First-principles data

Formula, Symmetry, Method, Remark, Formation energy from the elements [eV per atom]
triclinic ordered Hf1.5Zr0.5Fe2Cu, #1, r²SCAN, -, 0.1
monoclinic CoPt7Ge4, #6, GGA-PBEsol, doubtful: it relaxed to a cell whose proportions differ from the given one's by over 8%, -0.3
monoclinic Y3Cu4Zn2, #12, BEEF-vdW, doubtful: it includes the strain energy of another functional's geometry, -0.3
tetragonal Li2BaGeO4, #121, rVV10, doubtful: it includes the strain energy of another functional's geometry, -2.3
CuAg4Au3Al, Cm, r²SCAN, -, -0.1
orthorhombic Y2PdAuAl4, #38, WC, doubtful: it includes the strain energy of another functional's geometry, -0.8
cubic Cs2AgFeCl6, #225, GGA-PBEsol, not the ground state, -1.3
orthorhombic KNi2TeSe, #63, SevenNet-0 (machine-learned potential), -, -0.5